Ca on the Ga site paired with the Li interstitial (Ca_Ga–Li_i) in wurtzite gallium mononitride (P63mc, No. 186) (charge +1, spin 1/2, about Cs symmetry, nucleus: Ga with 4 N at 1.93 to 1.95 Å, 4.6 Å from the atom with the most spin, mean of 2 alike) was studied in r²SCAN on HSE06 geometries (remark: the isotropic part lacks core polarization; in a test radical the isotropic part was over 25% off the all-electron value), where its isotropic ⁶⁹Ga hyperfine coupling a equals -9.54 MHz and its axial ⁶⁹Ga hyperfine coupling b (A∥ = a + 2b) equals 3.75 MHz. Within PBEsol on HSE06 geometries, Fe on the Ga site (Fe_Ga) in monoclinic gallium sesquioxide (charge -1, spin 2, on the Ga site with 6 O at a mean 2.00 Å, about Cs symmetry, nucleus: Ga with 6 O at 1.95 to 2.10 Å, 3.11 Å from the atom with the most spin, mean of 2 alike) (remark: the isotropic part lacks core polarization) is found to have an isotropic ⁶⁹Ga hyperfine coupling a of 0.77 MHz and an axial ⁶⁹Ga hyperfine coupling b (A∥ = a + 2b) of 0.62 MHz. C on the As site paired with a missing As atom (C_As–v_As) in zinc-blende gallium monoarsenide (charge -1, spin 1/2, about C1 symmetry, nucleus: Ga with 3 As at 2.48 to 2.49 Å, with the most spin) was studied in HSE06 (remark: this charge is never the stable one; the isotropic part lacks core polarization), where its isotropic ⁶⁹Ga hyperfine coupling a equals 2012 MHz and its axial ⁶⁹Ga hyperfine coupling b (A∥ = a + 2b) equals 69.3 MHz.